According to HSE06, Cu on Si's site in amorphous Si4O5N2 (mean over sites) (remark: this method failed its lab check in oxides; a learned potential made the glass; HSE06 spreads holes too much in silica; the carrier often lies away from the defect) has a charge-state transition level (-1/0) referenced to the VBM of 1.17 eV and a charge-state transition level (-1/0) under the CBM of 4.28 eV.
At the r2SCAN level, Al vacancy in amorphous HfAl2O5 (mean over sites) (remark: the same calculation in HSE06 failed its lab check; a learned potential made the glass) shows a charge-state transition level (-2/-1) referenced to the VBM of 0.96 eV, a charge-state transition level (-3/-2) referenced to the VBM of 1.08 eV and a charge-state transition level (-3/-1) referenced to the VBM of 1.02 eV.
At the HSE06 level, Zn_Ga in a-InGaZnO (atomic ratio In:Ga:Zn:O = 14.3:14.3:14.3:57.1) (site-averaged) (remark: this method failed its lab check; a learned potential made the glass) shows a charge-state transition level (-1/0) referenced to the VBM of 0.77 eV and a charge-state transition level (-1/0) under the CBM of 1.92 eV.
At the HSE06 level, H_i in a-GaO (atomic ratio Ga:O = 40:60) (site-averaged) (remark: this method failed its lab check; a learned potential made the glass; often metastable) shows a charge-state transition level (-1/+1) referenced to the VBM of 3.88 eV and a charge-state transition level (-1/+1) under the CBM of -0.13 eV.
At the r2SCAN level, F on O's site in amorphous HfO2 (mean over sites) (remark: the same calculation in HSE06 failed its lab check; a learned potential made the glass) shows a charge-state transition level (0/+1) referenced to the VBM of 4.06 eV, a charge-state transition level (-1/0) referenced to the VBM of 3.95 eV and a charge-state transition level (-1/+1) referenced to the VBM of 4.01 eV.
According to HSE06, Ta on Al's site in amorphous Al2O3 (mean over sites) (remark: this method failed its lab check; a learned potential made the glass) has a charge-state transition level (+1/+2) referenced to the VBM of 3.24 eV, a charge-state transition level (+1/+2) under the CBM of 2.22 eV, a charge-state transition level (0/+1) referenced to the VBM of 4.10 eV, a charge-state transition level (0/+1) under the CBM of 1.36 eV, a charge-state transition level (-1/0) referenced to the VBM of 4.67 eV and a charge-state transition level (-1/0) under the CBM of 0.79 eV.
According to HSE06, a vanadium-on-La substitution in a-LaO (atomic ratio La:O = 40:60) (site-averaged) (remark: this method failed its lab check; a learned potential made the glass) has a charge-state transition level (+1/+2) referenced to the VBM of 2.51 eV, a charge-state transition level (+1/+2) under the CBM of 2.25 eV, a charge-state transition level (0/+1) referenced to the VBM of 3.22 eV, a charge-state transition level (0/+1) under the CBM of 1.53 eV, a charge-state transition level (-1/0) referenced to the VBM of 4.05 eV and a charge-state transition level (-1/0) under the CBM of 0.71 eV.
According to HSE06, holes trapped by the film itself in a-Si3N4 (site-averaged) (remark: this method failed its lab check in oxides; a learned potential made the glass) has a charge-state transition level (+1/+2) referenced to the VBM of 0.23 eV, a charge-state transition level (+1/+2) under the CBM of 4.04 eV, a charge-state transition level (0/+1) referenced to the VBM of 0.37 eV, a charge-state transition level (0/+1) under the CBM of 3.84 eV, a charge-state transition level (0/+2) referenced to the VBM of 0.31 eV and a charge-state transition level (0/+2) under the CBM of 3.96 eV.